r2SCAN+rVV10 predicts that TlSeS<sub>2</sub> (space group P1) has a volume of 28 Å³/atom. r2SCAN+rVV10 gives Sc<sub>4</sub>AsTe<sub>3</sub> (space group Cmmm) a volume of 24 Å³/atom.